Cr2Ir (Fd-3m), neutral O interstitial, 24-atom cell | vdW-DF-cx+U | density of states within about 0.4 eV of the Fermi level 0.634 states/eV per atom
La3Pd4Ge4 (C2/m), Bi substituting for Ge (5-fold site), 1 in 12 | r2SCAN | density of states within about 0.4 eV of the Fermi level 0.604 states/eV per atom
VCo3 (Pm-3m), Cr substituting for vanadium, 1 in 8 | r2SCAN+rVV10 | density of states within about 0.4 eV of the Fermi level 0.810 states/eV per atom
TiVN (P3m1) | LDA | density of states within about 0.4 eV of the Fermi level 0.582 states/eV per atom
ZrIr2Zn (Fm-3m), Pd substituting for Ir, 1 in 16 | HSE06 | density of states within about 0.4 eV of the Fermi level 0.184 states/eV per atom
Nb6CrGa2 (P31m), Ge substituting for Ga, 1 in 6 | PBEsol | density of states within about 0.4 eV of the Fermi level 0.790 states/eV per atom
Y3Sn7 (Cmmm), neutral Sn monovacancy (site 3 of 4), 30-atom cell | PBEsol | density of states within about 0.4 eV of the Fermi level 0.401 states/eV per atom
La4GeBiTe2 (P2/m), Sb substituting for Bi, 1 in 4 | HSE06 | density of states within about 0.4 eV of the Fermi level 0.277 states/eV per atom
Au7AgIn6Sn2 (Pmm2) | HISS | density of states within about 0.4 eV of the Fermi level 0.279 states/eV per atom
La3Sn4Bi (I4/mcm), Ga substituting for Sn, 1 in 16 | PBEsol | density of states within about 0.4 eV of the Fermi level 0.576 states/eV per atom
BaCa3Pd8 (P3m1), neutral Pd monovacancy (site 1 of 4), 36-atom cell | r2SCAN | density of states within about 0.4 eV of the Fermi level 0.345 states/eV per atom
MnPd14Ag (P4/mmm), neutral Pd monovacancy (site 2 of 5), 32-atom cell | r2SCAN | density of states within about 0.4 eV of the Fermi level 1.062 states/eV per atom | spin polarisation near the Fermi level -21.39 % | net spin moment of the cell 17.18 μB | largest spin moment on one atom 4.330 μB